Calculated properties

The Al-B pair (Al on Ru's site and interstitial B) in Ru [P63/mmc] (96-site supercell, 2.10 Å apart, sharing 2 host neighbours, B beside 5 Ru) was studied in r²SCAN (remark: not checked against measurements; the interaction reaches far, so further shells and periodic images may matter; may not be converged with the k-mesh), where its binding energy (positive for attraction) equals -0.046 eV.
Within PBEsol on rescaled r2SCAN geometries, the C_i-O_i defect pair in cubic W [Im-3m, No. 229] (108-site supercell, 2.95 Å apart, sharing 1 host neighbour, C beside 6 W, O beside 4 W) (remark: not checked against measurements; the interaction reaches far, so further shells and periodic images may matter) is found to have a binding energy (positive for attraction) of 0.408 eV.
Within HSE06+rVV10 on r2SCAN+rVV10 geometries, single In atom on free-standing ML 1T-SnS2 with a top-bottom S vacancy pair at the shortest possible separation (remark: the same calculation in r2SCAN+rVV10 missed its lab check; a lower state that displaces an atom of the sheet isn't counted) is found to have an E_bind at the most favourable binding site, free-atom reference, positive when bound of 2.34 eV and a most favorable site energy, adatom on the perfect sheet as reference of -0.12 eV.
Within r²SCAN, the Ni_Cu + B_i defect complex in cubic Cu [Fm-3m, No. 225] (108-site supercell) (remark: not checked against measurements; the lone B has another site of nearly the same energy) is found to have a maximum binding energy among the configurations examined (attraction positive) of 0.467 eV.
Within r2SCAN+rVV10, one S atom on free-standing monolayer h-BN, four-atom hole around one N (that N and its three neighbours removed) (remark: barely checked against measurements) is found to have an E_ads at the preferred site (vs. isolated atom, > 0 if bound) of 6.76 eV.
one V atom on free-standing single-layer 1H-MoS2 with 3 vacant S columns around one ring was studied in RPBE on r2SCAN+rVV10 geometries (remark: the same calculation in r2SCAN+rVV10 missed its lab check), where its E_bind at the most favourable binding site, free-atom reference, positive when bound equals 4.89 eV, its ETS − E_free atom for penetration through the sheet equals -3.12 eV, its most favorable site energy, adatom on the perfect sheet as reference equals -2.88 eV and its ETS for penetration vs. adatom on the pristine sheet equals -1.11 eV.
Within RPBE on rescaled r2SCAN geometries, the B_i-N_i defect pair in cubic Mo [Im-3m, No. 229] (108-site supercell, 2.86 Å apart, sharing 2 host neighbours, B beside 6 Mo, N beside 6 Mo) (remark: not checked against measurements; the interaction reaches far, so further shells and periodic images may matter) is found to have a binding energy (positive for attraction) of 0.351 eV.
one Ga atom on a perfect, vacancy-free 1T-PtS2 ML sheet (freestanding) was studied in HSE06+rVV10 on r2SCAN+rVV10 geometries (remark: the same calculation in r2SCAN+rVV10 missed its lab check; at its deepest site the atom has taken the place of one Pt, which it pushed off), where its E_bind at the most favourable binding site, free-atom reference, positive when bound equals 2.88 eV.
The complex of two aluminum atoms replacing two silicon atoms in orthorhombic NiSi [Pnma, No. 62] (MnP type structure, 96-site supercell) was studied in PBEsol on rescaled r2SCAN geometries (remark: not checked against measurements), where its maximum binding energy among the configurations examined (attraction positive) equals 0.008 eV.
one Ga atom on a free-standing trigonal-prismatic (1H) WS2 monolayer with two adjacent S top-bottom pairs missing was studied in HSE06+rVV10 on r2SCAN+rVV10 geometries (remark: the same calculation in r2SCAN+rVV10 missed its lab check), where its E_bind at the most favourable binding site, free-atom reference, positive when bound equals 2.83 eV, its ETS − E_free atom for penetration through the sheet equals -0.99 eV, its most favorable site energy, adatom on the perfect sheet as reference equals -1.82 eV and its ETS for penetration vs. adatom on the pristine sheet equals 0.01 eV.
Within r²SCAN, the C_i-O_i defect pair in cubic RuAl [Pm-3m, No. 221] (CsCl type structure, 108-site supercell, 3.66 Å apart, sharing no host neighbours, C beside 2 Al and 4 Ru, O beside 2 Al and 2 Ru) (remark: not checked against measurements) is found to have a binding energy (positive for attraction) of -0.127 eV.
Cu on one Ni site paired with O displaced from the center of a second, vacant Ni site in cubic NiAl [Pm-3m, No. 221] (CsCl type structure, 108-site supercell, 3.30 Å apart, on lattice sites 4.05 Å apart, sharing 2 host neighbours, O beside 4 Al and 1 Ni) was studied in PBEsol on rescaled r2SCAN geometries (remark: not checked against measurements; may include binding to the vacancy beside O), where its binding energy (positive for attraction) equals -0.025 eV.
Within r2SCAN+rVV10, one Pb atom on substrate-free monolayer 1H-WSe2 with an isolated O_Se point defect in the top Se sublayer (remark: this method missed its lab check) is found to have an E_bind at the most favourable binding site, free-atom reference, positive when bound of 1.09 eV, an ETS − E_free atom for penetration through the sheet of 4.84 eV, an energy relative to bulk Pb at its deepest site of 2.01 eV, an energy change on moving one Pb atom from the bulk to the transition state for crossing the sheet of 7.94 eV, a most favorable site energy, adatom on the perfect sheet as reference of -0.16 eV and an ETS for penetration vs. adatom on the pristine sheet of 5.77 eV.
Within rev-vdW-DF2 on r2SCAN+rVV10 geometries, one O atom on free-standing graphene with a six-atom hole (one ring) (remark: barely checked against measurements; a lower site may be missing) is found to have an E_ads at the preferred site (vs. isolated atom, > 0 if bound) of 7.74 eV, a ΔE relative to ½ O2, deepest site of -4.67 eV and a lowest-energy-site energy relative to adsorption on the pristine layer of -5.56 eV.
a free-standing 1H-WSe2 monolayer with one top-face Se monovacancy and a single F atom on the sheet was studied in RPBE-D3(0) on r2SCAN+rVV10 geometries (remark: barely checked against measurements), where its E_ads at the preferred site (vs. isolated atom, > 0 if bound) equals 3.79 eV, its ΔE relative to ½ F2, deepest site equals -2.81 eV and its lowest-energy-site energy relative to adsorption on the pristine layer equals -2.12 eV.
single Nb atom on free-standing ML 1T-HfSe2 with a top-bottom Se vacancy pair at the shortest possible separation was studied in RPBE on r2SCAN+rVV10 geometries (remark: the same calculation in r2SCAN+rVV10 missed its lab check; the empty opening is metastable), where its E_bind at the most favourable binding site, free-atom reference, positive when bound equals 4.61 eV, its ETS − E_free atom for penetration through the sheet equals -3.19 eV, its most favorable site energy, adatom on the perfect sheet as reference equals -0.59 eV and its ETS for penetration vs. adatom on the pristine sheet equals 0.84 eV.
one Cs atom on a perfect, vacancy-free 1T-PtS2 ML sheet (freestanding) was studied in rev-vdW-DF2 on r2SCAN+rVV10 geometries (remark: the same calculation in r2SCAN+rVV10 missed its lab check), where its E_bind at the most favourable binding site, free-atom reference, positive when bound equals 2.17 eV and its ETS − E_free atom for penetration through the sheet equals 5.74 eV.
Within PBEsol on rescaled r2SCAN geometries, the In_Ag–Mn_Ag defect pair in cubic Ag [Fm-3m, No. 225] (108-site supercell) (remark: the same calculation in r2SCAN missed its lab check on indium's pairs in Cu and Ag) is found to have a maximum binding energy among the configurations examined (attraction positive) of 0.001 eV.